Calculated properties

Cd3AgPd2 (space group P4/mmm) / r2SCAN / 4d-projected electron count per Pd site in the occupied bands 9.6 / centroid of the occupied Pd 4d PDOS (E_F = 0) -2.87 eV / 4d-projected electron count per Ag site in the occupied bands 9.9 / centroid of the occupied Ag 4d PDOS (E_F = 0) -5.17 eV / 4d-projected electron count per Cd site in the occupied bands 10 / centroid of the occupied Cd 4d PDOS (E_F = 0) -9.25 eV
PdRuLaSi2 (space group I-4m2) / r2SCAN / 4d-projected electron count per Pd site in the occupied bands 9.1 / centroid of the occupied Pd 4d PDOS (E_F = 0) -4.47 eV / 3p-projected electron count per Si site in the occupied bands 2.7 / centroid of the occupied Si 3p PDOS (E_F = 0) -3.62 eV
Co6Ge2C (space group P4/mmm) / r2SCAN / 2p-projected electron count per C site in the occupied bands 3.4 / centroid of the occupied C 2p PDOS (E_F = 0) -6.29 eV
Fe2La2Si2B (space group C2/m) / r2SCAN / 3p-projected electron count per Si site in the occupied bands 2.9 / centroid of the occupied Si 3p PDOS (E_F = 0) -2.66 eV / 2p-projected electron count per B site in the occupied bands 2.4 / centroid of the occupied B 2p PDOS (E_F = 0) -2.33 eV
Y2CoIr3Si4 (space group P-4m2) / r2SCAN / 3p-projected electron count per Si site in the occupied bands 2.8 / centroid of the occupied Si 3p PDOS (E_F = 0) -4.19 eV
ZnSc2Se4 (space group Fd-3m) / r2SCAN / 3d-projected electron count per Zn site in the occupied bands 10 / centroid of the occupied Zn 3d PDOS (E_VBM = 0) -6.74 eV / 3d-projected electron count per Sc site in the occupied bands 1.6 / 4p-projected electron count per Se site in the occupied bands 4.9 / centroid of the occupied Se 4p PDOS (E_VBM = 0) -2.31 eV
Sn3GaIr2Sr2 (space group Cm) / r2SCAN / 5d-projected electron count per Ir site in the occupied bands 8.3 / centroid of the occupied Ir 5d PDOS (E_F = 0) -2.52 eV / 4s-projected electron count per Ga site in the occupied bands 1.3 / centroid of the occupied Ga 4s PDOS (E_F = 0) -6.41 eV / 4p-projected electron count per Ga site in the occupied bands 2.3 / centroid of the occupied Ga 4p PDOS (E_F = 0) -2.91 eV
TaGd2NaO6 (space group P21/c) / r2SCAN / 5d-projected electron count per Gd site in the occupied bands 1.2 / centroid of the occupied Gd 5d PDOS (E_VBM = 0) -2.33 eV / 4f-projected electron count per Gd site in the occupied bands 7.1 / centroid of the occupied Gd 4f PDOS (E_VBM = 0) -2.21 eV / 5d-projected electron count per Ta site in the occupied bands 2.3 / centroid of the occupied Ta 5d PDOS (E_VBM = 0) -3.30 eV
LaPt2As2 (space group P4/nmm) / r2SCAN / 4s-projected electron count per As site in the occupied bands 1.6 / centroid of the occupied As 4s PDOS (E_F = 0) -11.83 eV / 4p-projected electron count per As site in the occupied bands 3.5 / centroid of the occupied As 4p PDOS (E_F = 0) -4.52 eV
NpH3CPO5 (space group P-1) / r2SCAN+rVV10 / 6d-projected electron count per Np site in the occupied bands 1.6 / centroid of the occupied Np 6d PDOS (E_VBM = 0) -4.11 eV / 5f-projected electron count per Np site in the occupied bands 3.7 / centroid of the occupied Np 5f PDOS (E_VBM = 0) -1.84 eV / 1s-projected electron count per H site in the occupied bands 0.6 / centroid of the occupied H 1s PDOS (E_VBM = 0) -4.42 eV
Gd3Si2O6Cl5 (space group C2/m) / r2SCAN / 2p-projected electron count per O site in the occupied bands 5.1 / centroid of the occupied O 2p PDOS (E_VBM = 0) -2.55 eV / 3p-projected electron count per Cl site in the occupied bands 5.5 / centroid of the occupied Cl 3p PDOS (E_VBM = 0) -1.10 eV
Np2LaLiO8 (space group Cmmm) / r2SCAN+U / 5f-projected electron count per Np site in the occupied bands 3.6 / centroid of the occupied Np 5f PDOS (E_VBM = 0) -1.55 eV / 2p-projected electron count per O site in the occupied bands 4.5 / centroid of the occupied O 2p PDOS (E_VBM = 0) -2.27 eV